First-principles data

LiBC (space group P63/mmc) by evGW0 -> theoretical energy band gap 1.8 eV
CuAl2TaN4 (space group P-3m1) by TASK -> theoretical offset of the lowest direct gap above the band gap from the TASK meta-GGA 0.16 eV
BaSr2Nb6F20 (space group Cc) by DD-r²SCANH with spin-orbit coupling -> bandgap difference (lowest direct − fundamental, DD-r2SCANH) 0.00 eV
Sb8Te3 (space group R-3m) by r²SCAN+D4 -> G 12 GPa, Young's modulus 32 GPa
Y3NbO7 (space group I213) by r2SCAN -> heat of formation -3.5 eV/atom
LiSmSi (space group Pnma) by RPBE -> ΔE_H (RPBE) -1.00 eV, ΔE_ads(CO) at the RPBE level -1.10 eV, RPBE adsorption energy difference ΔE_H − ΔE_CO 0.10 eV
Lu2Te3 (space group R-3m) by HSE06 -> theoretical smallest valence-to-conduction band separation at the same k-point 2.53 eV, theoretical band gap in the presence of spin-orbit coupling 1.35 eV
CuCdZnTe3 (space group P-3m1) by r²SCAN+rVV10 -> crystallographic density Dx 6.12 g/cm^3, energy relative to competing phases 104 meV atom⁻¹, cohesive energy per atom 2.71 eV/atom, density of states at the Fermi level 0.43 per eV per atom
TaV2O6 (210) surface (space group P42/mnm) by r2SCAN -> surface energy per unit area 1.1 J/m2
ordered Sn0.1Ge0.9 (space group P2/c) by r²SCAN+rVV10 -> bulk elastic modulus 69 GPa
ZnGaF5 (10-2) surface (space group C2/c) by r2SCAN -> surface energy per unit area 0.5 J/m2
La15Cu16PdO48 (space group Cm) by r²SCAN+U -> crystallographic density Dx 7.09 g/cm^3, energy relative to competing phases 60 meV atom⁻¹